Al in Fm-3m, 60° 1/2⟨110⟩ dislocation, dislocation with b = 1/2⟨110⟩ lying along ⟨110⟩ in the (111) slip plane, periodic dipole model, 24 Å between cores / DFT-PBEsol (remark: not checked against measurements; the shear moduli aren't converged; includes a splitting whose width the cell sets) / E_core (r_c = b) 0.109 eV/Å